compound; symmetry; method; result; expt.
NaRhS2; R-3m; DFT-PBEsol; "direction-averaged CLTE (PBEsol, full QHA, T = 300 K) 15.0 ppm/°C; absolute ratio of negative- to positive-Grüneisen mode contributions to thermal expansion at 300 K (PBEsol) 1 %"; -
LiCo(CO3)2; P-31c; PBEsol, fully quasi-harmonic; direction-averaged CLTE (PBEsol, full QHA, T = 300 K) 20.7 ppm/°C; -
LuScO3; Pnma; DFT-PBEsol; "direction-averaged CLTE (PBEsol, full QHA, T = 300 K) 6.7 ppm/°C; absolute ratio of negative- to positive-Grüneisen mode contributions to thermal expansion at 300 K (PBEsol) 0.0 %"; -
Ga2HfO4; P2/m; PBEsol, fully quasi-harmonic; direction-averaged CLTE (PBEsol, full QHA, T = 300 K) 2.8 ppm/°C; -
LiLuO₂; Pnma, #62; DFT-PBEsol; "direction-averaged CLTE (PBEsol, full QHA, T = 300 K) 10.1 ppm/°C; fraction of the positive thermal expansion canceled by negative-Grüneisen modes at 300 K (PBEsol) 0.0 %"; -
NaLuO₂; R3̄m, #166; DFT-PBEsol; "direction-averaged CLTE (PBEsol, full QHA, T = 300 K) 16.4 ppm/°C; fraction of the positive thermal expansion canceled by negative-Grüneisen modes at 300 K (PBEsol) 0.0 %"; -
NbV₂; Fd3̄m, #227; PBEsol, fully quasi-harmonic; direction-averaged CLTE (PBEsol, full QHA, T = 300 K) 6.6 ppm/°C; -
YPdPb; P6̄2m, #189; DFT-PBEsol; "direction-averaged CLTE (PBEsol, full QHA, T = 300 K) 14.7 ppm/°C; fraction of the positive thermal expansion canceled by negative-Grüneisen modes at 300 K (PBEsol) 0.0 %"; -
CaRh₃B₂; P6/mmm, #191; PBEsol, fully quasi-harmonic; direction-averaged CLTE (PBEsol, full QHA, T = 300 K) 8.8 ppm/°C; -
Pd₄Sn₇Bi; P4̄3m, #215; DFT-PBEsol; "direction-averaged CLTE (PBEsol, full QHA, T = 300 K) 15.5 ppm/°C; absolute ratio of negative- to positive-Grüneisen mode contributions to thermal expansion at 300 K (PBEsol) 0.0 %"; -
Ca₂Pd₄GeAs; Pmn2₁, #31; PBEsol, fully quasi-harmonic; direction-averaged CLTE (PBEsol, full QHA, T = 300 K) 15.5 ppm/°C; -
NiBe₃Al₂; Cmcm, #63; PBEsol, fully quasi-harmonic; direction-averaged CLTE (PBEsol, full QHA, T = 300 K) 13.1 ppm/°C; -
GdScIr₄; F4̄3m, #216; PBEsol, fully quasi-harmonic; direction-averaged CLTE (PBEsol, full QHA, T = 300 K) 8.1 ppm/°C; -
Lu₂ThS₄; P2/m, #10; PBEsol, fully quasi-harmonic; direction-averaged CLTE (PBEsol, full QHA, T = 300 K) 8.5 ppm/°C; -
NaNb3O6; Immm; DFT-PBEsol; "direction-averaged CLTE (PBEsol, full QHA, T = 300 K) 7.6 ppm/°C; fraction of the positive thermal expansion canceled by negative-Grüneisen modes at 300 K (PBEsol) 0.0 %"; -
lutetium(III) selenide; Fddd, #70; DFT-PBEsol; "direction-averaged CLTE (PBEsol, full QHA, T = 300 K) 11.3 ppm/°C; fraction of the positive thermal expansion canceled by negative-Grüneisen modes at 300 K (PBEsol) 0.0 %"; -
hexagonal lanthanum orthophosphate; -; PBEsol, fully quasi-harmonic; direction-averaged CLTE (PBEsol, full QHA, T = 300 K) 4.2 ppm/°C; LaPO4 (monazite, P21/c): linear thermal expansion coefficient = 10 10⁻⁶/K (dilatometry)
Tl₂YCuTe₃; P6₃/mmc, #194; DFT-PBEsol; "direction-averaged CLTE (PBEsol, full QHA, T = 300 K) 19.6 ppm/°C; fraction of the positive thermal expansion canceled by negative-Grüneisen modes at 300 K (PBEsol) 3 %"; -
Ba(OH)2·H2O; Pm; DFT-PBEsol; "direction-averaged CLTE (PBEsol, full QHA, T = 300 K) 30.7 ppm/°C; fraction of the positive thermal expansion canceled by negative-Grüneisen modes at 300 K (PBEsol) 6 %"; -
Th₃RuPt₂Al₃; P6̄2m, #189; DFT-PBEsol; "direction-averaged CLTE (PBEsol, full QHA, T = 300 K) 9.9 ppm/°C; fraction of the positive thermal expansion canceled by negative-Grüneisen modes at 300 K (PBEsol) 0.0 %"; -
In₂Ti₃TeO₁₂; C2, #5; PBEsol, fully quasi-harmonic; direction-averaged CLTE (PBEsol, full QHA, T = 300 K) 6.6 ppm/°C; -
HfIrAl; Pnma, #62; PBEsol, fully quasi-harmonic; direction-averaged CLTE (PBEsol, full QHA, T = 300 K) 6.9 ppm/°C; -
AlCrO₃; R3̄, #148; PBEsol, fully quasi-harmonic; direction-averaged CLTE (PBEsol, full QHA, T = 300 K) 5.7 ppm/°C; -
RhIrO₄; P2₁/c, #14; DFT-PBEsol; "direction-averaged CLTE (PBEsol, full QHA, T = 300 K) 3.9 ppm/°C; fraction of the positive thermal expansion canceled by negative-Grüneisen modes at 300 K (PBEsol) 4 %"; -
Yb₂NiCu; Amm2, #38; PBEsol, fully quasi-harmonic; direction-averaged CLTE (PBEsol, full QHA, T = 300 K) 13.1 ppm/°C; -
Ta₃Os; Pm3̄n, #223; PBEsol, fully quasi-harmonic; direction-averaged CLTE (PBEsol, full QHA, T = 300 K) 5.4 ppm/°C; -
Pr₃Ta₂N₆; I4/mmm, #139; DFT-PBEsol; "direction-averaged CLTE (PBEsol, full QHA, T = 300 K) 9.0 ppm/°C; fraction of the positive thermal expansion canceled by negative-Grüneisen modes at 300 K (PBEsol) 0.0 %"; -
PbMgO₃; R3c, #161; DFT-PBEsol; "direction-averaged CLTE (PBEsol, full QHA, T = 300 K) 9.3 ppm/°C; fraction of the positive thermal expansion canceled by negative-Grüneisen modes at 300 K (PBEsol) 0.0 %"; -
Rb₃Lu₃Te₂S₄; P3̄m1, #164; PBEsol, fully quasi-harmonic; direction-averaged CLTE (PBEsol, full QHA, T = 300 K) 16.9 ppm/°C; -
Li2LaPd2; I4/mmm; PBEsol, fully quasi-harmonic; direction-averaged CLTE (PBEsol, full QHA, T = 300 K) 18.1 ppm/°C; -
NpCoB₄; Pbam, #55; DFT-PBEsol; "direction-averaged CLTE (PBEsol, full QHA, T = 300 K) 6.2 ppm/°C; absolute ratio of negative- to positive-Grüneisen mode contributions to thermal expansion at 300 K (PBEsol) 0.0 %"; -
HfTiB₄; P6/mmm, #191; DFT-PBEsol; "direction-averaged CLTE (PBEsol, full QHA, T = 300 K) 5.0 ppm/°C; fraction of the positive thermal expansion canceled by negative-Grüneisen modes at 300 K (PBEsol) 0.0 %"; -